1. fluorinated monoclinic HfO2(001), with 7.6 bridging F per nm², then modified (O replaced by 2 F: 0.9 per nm²), recoil ejection of HfF4 from the surface, kick along the outward normal to the group HfF4 as a whole with ligands that it shared with its neighbours, which has 3 Hf-O and 3 F-Hf bonds to the surface and whose Hf lies 1.70 Å below the highest atom, 1.06 nm² cell at 0 K: r2SCAN+rVV10 on r2SCAN geometries (remark: not checked against measurements) frozen-geometry removal energy E$_{rem}$ of neutral HfF$_4$ 12.03 eV